Calculated properties

| Compound | System | Method | Remark | Result |
|---|---|---|---|---|
| amorphous HfO$_{2}$ bearing 6.7 fluorine atoms per square nanometer | reaction F* + Hf(MeCp)2Me(OMe) → Me* + Hf(MeCp)2F(OMe) (Hf(MeCp)2Me(OMe) = methoxo(methyl)bis(methylcyclopentadienyl)hafnium), in-plane cell area 1.19 nm², pressure of the gas 10 Pa | transition-state theory on HSE06-D3(BJ)//r2SCAN+rVV10 | r2SCAN+rVV10 missed its lab check on sticking probabilities; a lower path may exist; one patch of a glass that a learned potential made; the slab has a lower form; with estimated vibrations | log10 of the net rate per site in s⁻¹, ignoring competing reactions (150 °C) -7.4; log10 of the net rate per site in s⁻¹, ignoring competing reactions (250 °C) -3.2; log10 of the net rate per site in s⁻¹, ignoring competing reactions (350 °C) -0.6; log10 of the net rate per site in s⁻¹, ignoring competing reactions (450 °C) -0.4 |
| bare Ru(0001) | reaction Al(iBu)3 → Al(iBu)2* + iBu* (Al(iBu)3 = triisobutylaluminium) at a full inhibitor layer of aniline (bound by aniline → C6H6N* + ½ H2; 1.9 per nm²), less one molecule per cell,, 1.57 nm² cell, gas at 10 Pa | transition-state theory on r2SCAN+rVV10 | not checked against measurements; from a constrained structure, not a true saddle; the product can fall back, so it assumes a further step that takes 1 s; with estimated vibrations | log10 of the net rate per site in s⁻¹, ignoring competing reactions (150 °C) 4.2; log10 of the net rate per site in s⁻¹, ignoring competing reactions (250 °C) 4.0; log10 of the net rate per site in s⁻¹, ignoring competing reactions (350 °C) 3.6 |